formula	case	theory	O-H distance in the transition state (breaking bond) [Å]	magnitude of the transition state's imaginary frequency (rigid slab) [cm-1]	net Bader charge on the adsorbate in the transition state [e]	zero-point correction to the forward barrier [eV]
the reaction CHOH* → HCO* + H* on Al-terminated NiAl(100)	-	rev-vdW-DF2	1.31	1360	-2.10	-0.17
the reaction CH3CH2OH* → CH3CH2O* + H* on Rh(111) precovered with 3.0 PF3 per nm²	1.01 nm² cell	rev-vdW-DF2	1.52	862	-0.22	-0.25
the reaction CH3OH* → CH3O* + H* on Mo(110) precovered with 8.9 Cl per nm²	1.12 nm² cell	rev-vdW-DF2	1.20	1135	-0.33	-0.14
elementary step H₂O* → OH* + H* on CH₂CHCH₂-covered Ru(0001) with 2.9 preadsorbed CH₂CHCH₂ per nm²	supercell area of 1.02 nm²	rev-vdW-DF2	1.42	1145	-0.41	-0.20
CH₃OH* → CH₃O* + H* on Si-terminated ZrSi₂(021) (c < a < b)	-	rev-vdW-DF2	1.28	1274	-0.43	-0.19
CH₂C(OH)CHCO* dissociation to CH₂C(O)CHCO* + H* at the (111) surface of platinum	-	rev-vdW-DF2	1.40	759	0.03	-0.16